First-principles data

Q: What does LAK give for LiNbS3 (C2/m, No. 12)?
A: The reciprocal of the direction-averaged inverse hole effective mass is 0.407 m0.

Task: estimate the GLLB-SC result for YTaO4 (P21) (+2.4% biaxial strain in the (001) plane).
Answer: reciprocal of the direction-averaged inverse hole effective mass 3.355 m0

Task: estimate the GGA-PBE result for YOCl (Cmme) (on the lattice of NdOCl) (remark: doubtful).
Answer: reciprocal of the direction-averaged inverse hole effective mass 1.325 m0

Q: What does GGA-PBEsol give for Ga6PN5 (P31m, No. 157)?
A: The reciprocal of the direction-averaged inverse hole effective mass is 0.395 m0, the Hill-averaged shear modulus G_H is 90.77 GPa, the Young's modulus E in the Hill approximation is 229.2 GPa, the C11 is 290.7 GPa and the C12 is 107.3 GPa.

Task: estimate the SCAN result for ordered W0.5Mo0.5O3 (P21, No. 4) (remark: doubtful).
Answer: reciprocal of the direction-averaged inverse hole effective mass 1.624 m0

Q: What does GGA-PBE give for a nanosheet of BiSb3Te6 (remark: doubtful)?
A: The reciprocal of the direction-averaged inverse hole effective mass is 0.480 m0.

Task: estimate the PBE+D3(BJ) result for CsKO (F-43m, No. 216).
Answer: reciprocal of the direction-averaged inverse hole effective mass 2.365 m0, C11 68.93 GPa, C12 10.14 GPa and C44 -1.53 GPa

Q: What does r2SCAN meta-GGA give for Cs4ZnHgCl8 (Pm) (remark: doubtful)?
A: The reciprocal of the direction-averaged inverse hole effective mass is 1.341 m0.

Task: estimate the GGA-PBEsol result for Cs4GaTaCl12 (R-3m, No. 166).
Answer: reciprocal of the direction-averaged inverse hole effective mass 2.819 m0

Q: What does r2SCAN meta-GGA give for zinc pyroarsenate (Zn2As2O7) (C2/m, No. 12) (-2% equibiaxial strain in (010))?
A: The reciprocal of the direction-averaged inverse hole effective mass is 1.651 m0, the energy relative to the unstrained structure is 5.210 meV/atom and the average in-plane stress (σ_xx + σ_yy)/2 (tensile > 0) is -3.305 GPa.

Task: estimate the rSCAN result for strontium titanate (SrTiO3) (Imma, No. 74) (remark: doubtful).
Answer: reciprocal of the direction-averaged inverse hole effective mass 1.272 m0

Q: What does rev-vdW-DF2 give for PbSnBr4 (R-3m, No. 166) (remark: doubtful)?
A: The reciprocal of the direction-averaged inverse hole effective mass is 2.934 m0.

Task: estimate the PBE+U result for Na2CrO4 (Cmcm).
Answer: reciprocal of the direction-averaged inverse hole effective mass 3.443 m0

Q: What does PBE+D3(BJ) give for Hf2TiS6 (C2/m, No. 12) (+1% equibiaxial strain in (001))?
A: The reciprocal of the direction-averaged inverse hole effective mass is 0.563 m0, the energy relative to the unstrained structure is 1.971 meV/atom and the average in-plane stress (σ_xx + σ_yy)/2 (tensile > 0) is 1.667 GPa.

Task: estimate the RPBE result for Cu3NbSe3S (R3m) (+1% biaxial strain in the (11-20) plane).
Answer: reciprocal of the direction-averaged inverse hole effective mass 0.655 m0

Q: What does PBE+D3 give for MgCdZn2Te4 (Pm, No. 6)?
A: The reciprocal of the direction-averaged inverse hole effective mass is 0.237 m0.

Q: What does mBJ give for GeC3O8 (C2, No. 5) (uniaxial [100] strain of +3%, laterally clamped)?
A: The reciprocal of the direction-averaged inverse hole effective mass is 2.721 m0.

Q: What does GLLB-SC give for ordered Sn0.5Ge0.5S (Pmn21, No. 31)?
A: The reciprocal of the direction-averaged inverse hole effective mass is 0.358 m0.

Q: What does PBE+D3(BJ) give for KLaSn2O6 (P4/mmm, No. 123) (remark: doubtful)?
A: The reciprocal of the direction-averaged inverse hole effective mass is 1.998 m0.

Q: What does GGA-PBE give for Ge5Si11 (Pm) (-0.5% biaxial strain in the (001) plane)?
A: The reciprocal of the direction-averaged inverse hole effective mass is 0.165 m0, the energy relative to the unstrained structure is 0.637 meV/atom and the average in-plane stress (σ_xx + σ_yy)/2 (tensile > 0) is -0.978 GPa.

Q: What does GGA-PBEsol give for wurtzite GaN (P63mc) (+3% biaxial strain in the (0001) plane)?
A: The reciprocal of the direction-averaged inverse hole effective mass is 0.354 m0, the energy relative to the unstrained structure is 25.33 meV/atom and the average in-plane stress (σ_xx + σ_yy)/2 (tensile > 0) is 11.46 GPa.
Experiment gives unstrained GaN (wurtzite, P63mc) a hole mass of 0.8 m_e.

Q: What does GGA-PBE give for Y2Ga3N5 (I4/mmm, No. 139) (remark: doubtful)?
A: The reciprocal of the direction-averaged inverse hole effective mass is 0.315 m0.

Q: What does rev-vdW-DF2 give for lead sulfide (PbS) (Cmcm, No. 63)?
A: The reciprocal of the direction-averaged inverse hole effective mass is 0.204 m0.
In experiments on PbS (halite, Fm-3m), the hole mass is 0.1 m_e (density-of-states).

Q: What does PBE+D3 give for InGaAlN3 (Cm, No. 8) (remark: doubtful)?
A: The reciprocal of the direction-averaged inverse hole effective mass is 0.470 m0.